Q: What does r2SCAN+rVV10 give for OsGa₃ (P4₂/mnm)?
A: The mass density is 9.38 g/cc, the ΔE vs. competing phases is -113 meV/atom and the cohesive energy is 4.70 eV/atom.

Task: estimate the r²SCAN result for Pr₃ZrSb₅ (P6₃/mcm).
Answer: mass density 7.34 g/cc, ΔE vs. competing phases 45 meV/atom and Fermi-level density of states 0.39 per eV per atom

Q: What does r²SCAN give for CaHf₃O (Cmcm)?
A: The mass density is 9.95 g/cc, the ΔE vs. competing phases is 459 meV/atom, the cohesive energy is 5.63 eV/atom and the Fermi-level density of states is 0.58 per eV per atom.

Q: What does r2SCAN+rVV10 give for Sc₂OsPd (Fm3̄m)?
A: The mass density is 9.57 g/cc, the ΔE vs. competing phases is 49 meV/atom, the cohesive energy is 6.08 eV/atom and the Fermi-level density of states is 0.26 per eV per atom.

Task: estimate the r²SCAN result for Sc₃RuSi₃ (Pnma).
Answer: mass density 4.44 g/cc, ΔE vs. competing phases -6 meV/atom, cohesive energy 5.55 eV/atom and Fermi-level density of states 0.44 per eV per atom

Q: What does r²SCAN give for Y₂Ge₃ (Immm)?
A: The mass density is 6.03 g/cc, the ΔE vs. competing phases is 25 meV/atom, the cohesive energy is 4.78 eV/atom and the Fermi-level density of states is 0.32 per eV per atom.

Q: What does r2SCAN+D4 give for Ta2Te3 (C2/m)?
A: The mass density is 9.22 g/cc, the ΔE vs. competing phases is -22 meV/atom and the Fermi-level density of states is 0.32 per eV per atom.

Task: estimate the r²SCAN result for Ni₄Au₂Si₇ (C2/m).
Answer: mass density 7.66 g/cc, ΔE vs. competing phases -2 meV/atom, cohesive energy 4.79 eV/atom and Fermi-level density of states 0.14 per eV per atom

Task: estimate the r²SCAN result for Sc3RuC4 (Immm).
Answer: mass density 5.12 g/cc, ΔE vs. competing phases -93 meV/atom, cohesive energy 6.69 eV/atom and Fermi-level density of states 0.32 per eV per atom

Task: estimate the r²SCAN result for La3Pd5 (Cmcm).
Answer: mass density 8.90 g/cc, ΔE vs. competing phases 40 meV/atom, cohesive energy 4.88 eV/atom and Fermi-level density of states 0.45 per eV per atom

Task: estimate the r²SCAN result for ErFe₆Al₆ (Immm).
Answer: mass density 6.03 g/cc, ΔE vs. competing phases -8 meV/atom and Fermi-level density of states 0.46 per eV per atom

Task: estimate the r²SCAN result for Mn₅Al (Cmmm) (no spin).
Answer: mass density 7.67 g/cc, cohesive energy 2.96 eV/atom and Fermi-level density of states 1.495 per eV per atom

Task: estimate the r²SCAN result for ScCu₂ (P6/mmm).
Answer: mass density 6.16 g/cc, cohesive energy 4.13 eV/atom and Fermi-level density of states 0.613 per eV per atom

Task: estimate the r²SCAN result for Li₂CdSnTe₄ (I4̄).
Answer: mass density 4.70 g/cc, ΔE vs. competing phases -16 meV/atom and cohesive energy 2.75 eV/atom

Task: estimate the r²SCAN result for TbCo₄Ga (P6/mmm).
Answer: mass density 8.98 g/cc, ΔE vs. competing phases 15 meV/atom and Fermi-level density of states 0.68 per eV per atom

Task: estimate the r²SCAN result for orthorhombic La₂CoO₄.
Answer: mass density 6.90 g/cc, ΔE vs. competing phases 28 meV/atom and cohesive energy 6.37 eV/atom

Task: estimate the r²SCAN result for La3ZnO (Cmcm).
Answer: mass density 6.57 g/cc, ΔE vs. competing phases 39 meV/atom, cohesive energy 4.55 eV/atom and Fermi-level density of states 0.69 per eV per atom

Q: What does r2SCAN+rVV10 give for V3Mn4Al (Im-3m)?
A: The mass density is 6.22 g/cc, the ΔE vs. competing phases is -4 meV/atom, the cohesive energy is 4.36 eV/atom and the Fermi-level density of states is 0.37 per eV per atom.

Q: What does r2SCAN+rVV10 give for Zn₂BeO₃ (Imm2)?
A: The mass density is 5.29 g/cc, the ΔE vs. competing phases is 60 meV/atom and the cohesive energy is 4.69 eV/atom.

Task: estimate the r2SCAN+rVV10 result for Li₆CuIn₁₂ (R3̄).
Answer: mass density 6.16 g/cc, ΔE vs. competing phases 78 meV/atom, cohesive energy 2.58 eV/atom and Fermi-level density of states 0.34 per eV per atom

Q: What does r²SCAN give for V2AlC MAX phase (P63/mmc)?
A: The mass density is 4.95 g/cc, the ΔE vs. competing phases is -41 meV/atom, the cohesive energy is 5.72 eV/atom and the Fermi-level density of states is 0.59 per eV per atom.
Measurements on it find a density of 4.8 g/cm³ (211 MAX phase).

Task: estimate the r²SCAN result for wurtz-stannite Cu₂MgSiSe₄.
Answer: mass density 4.68 g/cc, ΔE vs. competing phases 14 meV/atom and cohesive energy 3.68 eV/atom
When it is measured, the density is 4.676 g/cm³ (orthorhombic, single crystal, calculated from X-ray cell).

Task: estimate the r2SCAN+rVV10 result for AcIr₂Al₅ (Immm).
Answer: mass density 8.17 g/cc, ΔE vs. competing phases -19 meV/atom, cohesive energy 5.54 eV/atom and Fermi-level density of states 0.40 per eV per atom

Q: What does r2SCAN+U give for Li3Mn3Ti2O10 (P-1)?
A: The mass density is 3.90 g/cc and the ΔE vs. competing phases is 58 meV/atom.